First-principles data

According to r2SCAN-D4//ωB97X-D3(BJ), the ligand redistribution RuF5(g) + SiH2Cl2(g) → RuClF4(g) + SiH2ClF(g) (remark: not checked against measurements) has a 298 K reaction enthalpy of -102.3 kJ/mol.
According to PBE0-D3(BJ), the gas-phase reaction Ir(C5Me5)(chd) + NH3 → Ir(NH2)(chd) + C5Me5H (chd: 1,3-cyclohexadiene) (remark: not checked against measurements) has a ΔH_298K for the reaction of 202.7 kJ/mol and a ΔS$_{rxn}$ at 298 K and 1 bar of 55 J/(mol K).
According to r2SCAN-D4//PBE0-D3(BJ), the gas-phase reaction Si(NCO)4 + H2O → Si(NCO)3(OH) + HNCO (remark: not checked against measurements) has a ΔH_298K for the reaction of -17.6 kJ/mol.
According to r2SCAN-D4//PBE0-D3(BJ), the gas-phase reaction AlMe3 + HF → AlMe2F + CH4 has a ΔH_298K for the reaction of -201.0 kJ/mol.